Simulation summary

At the RPBE//rev-vdW-DF2 level, the reaction Ni(acac)2* → Ni(CH3C(O)CC(CH3)O)(acac)* + H* on Al/Ni-terminated NiAl(110) precovered with 7.3 CH3 per nm² (1.64 nm² cell, acac: acetylacetonate) shows an apparent activation barrier, referenced to the gas-phase reactant of 4.54 eV.

According to RPBE//rev-vdW-DF2, the reaction MoO2Cl2* → MoO2Cl* + Cl* on Mo(110) precovered with 10.7 H per nm² (1.12 nm² cell) has an apparent activation barrier, referenced to the gas-phase reactant of -1.54 eV and a transition-state destabilization relative to the clean surface, both energies referenced to the gas (positive = less stable) of 0.85 eV.

According to RPBE//rev-vdW-DF2, the reaction Ru(MeCp)2* → Ru(MeCp)* + (MeCp)* on Ru(0001) (remark: the saddle is mainly another motion than the bond's breaking) has an apparent activation barrier, referenced to the gas-phase reactant of 1.92 eV.

At the rev-vdW-DF2 level, the reaction N2* → 2 N* on Si-terminated hexagonal MoSi2(10-11) (remark: this method missed its lab check) shows an apparent activation barrier, referenced to the gas-phase reactant of 0.55 eV.

According to RPBE//rev-vdW-DF2, loss of one Cl atom from adsorbed SiBrCl3 to the surface, forming SiBrCl2* and Cl*, on Si-terminated TaSi2(10-12) has an apparent activation barrier, referenced to the gas-phase reactant of 0.98 eV.

According to r2SCAN+rVV10//rev-vdW-DF2, the reaction Rh(cod)(Cp)* → Rh(Cp)* + cod* on Rh(111) precovered with 5.1 O per nm² (1.57 nm² cell, cod: 1,5-cyclooctadiene) (remark: the same calculation in rev-vdW-DF2 missed its lab check on clean surfaces' barriers; any barrier to entering the layer is left out; DFT didn't follow the whole path; the slab's lower magnetic state isn't used) has an apparent activation barrier, referenced to the gas-phase reactant of -0.15 eV.

According to RPBE//rev-vdW-DF2, the reaction Ir(MeCp)(cod)* → Ir(cyclo[CCH2CH2CHCHCH2CH2CH])(MeCp)* + H* on Ir(111) precovered with 0.6 (MeCp) per nm² (1.61 nm² cell, cod: 1,5-cyclooctadiene) (remark: any barrier to entering the layer is left out) has an apparent activation barrier, referenced to the gas-phase reactant of 2.48 eV.

According to RPBE//rev-vdW-DF2, the reaction Al(acac)(CH3)2* → Al(acac)(CH3)* + CH3* on Al/Sc-terminated Al3Sc(111) (acac: acetylacetonate) has an apparent activation barrier, referenced to the gas-phase reactant of 1.34 eV.

At the r2SCAN+rVV10//rev-vdW-DF2 level, the TiSi2(111) surface reaction SiH2Cl2* → SiHCl2* + H* (C54 structure, Si-terminated slab, 8.8 at./nm² of preadsorbed Br) (in-plane cell area 1.36 nm²) (remark: the same calculation in rev-vdW-DF2 missed its lab check on clean surfaces' barriers; the layer has a lower arrangement that the search missed; the surface itself rearranges; counts from the reactant's rearranged layer; the top may be too high, as its layer is in a higher form than the reactant's; the search may have missed a lower arrangement of the layer; may include a further rebuilding of the surface; the layer is metastable) shows an apparent activation barrier, referenced to the gas-phase reactant of 1.77 eV.

At the r2SCAN+rVV10//rev-vdW-DF2 level, the reaction Cu(hfac)(vtms)* → Cu(CF3C(O)CC(CF3)O)(vtms)* + H* on Al-terminated θ-CuAl2(001) precovered with 15.9 Al per nm² (1.83 nm² cell, hfac: hexafluoroacetylacetonate, vtms: vinyltrimethylsilane, SiC5H12) (remark: the same calculation in rev-vdW-DF2 missed its lab check on clean surfaces' barriers; the barrier may be far too high, as the path may not begin at the reactant's lowest pose) shows an apparent activation barrier, referenced to the gas-phase reactant of -0.40 eV.

According to optB88-vdW//rev-vdW-DF2, Al(C2H5)2(acac)* → Al(C2H5)2* + acac* on IrAl(110) (Al/Ir termination) (acac: acetylacetonate) (remark: the same calculation in rev-vdW-DF2 missed its lab check; the barrier may be far too high, as the path may not begin at the reactant's lowest pose) has an apparent activation barrier, referenced to the gas-phase reactant of -1.07 eV.

According to RPBE//rev-vdW-DF2, the loss of one F atom from adsorbed SiF2I2 to the Ni/Si-terminated NiSi(111) surface, leaving SiFI2* and F* (remark: only an estimate, as no saddle converged) has an apparent activation barrier, referenced to the gas-phase reactant of 1.46 eV.